When tetragonal ScMgCd<sub>14</sub> in P4/mmm is calculated with r2SCAN meta-GGA, the volumetric mass density is 7.96 g/cm^3, the decomposition energy (negative if stable) is 28 meV atom⁻¹, the cohesive energy of the solid is 1.35 eV/atom and the DOS(E<sub>F</sub>) is 0.42 per eV per atom.

When the tetragonal Co<sub>4</sub>Al(312) surface in I4/m is calculated with r2SCAN meta-GGA, the E<sub>surf</sub> is 2.50 J m-2.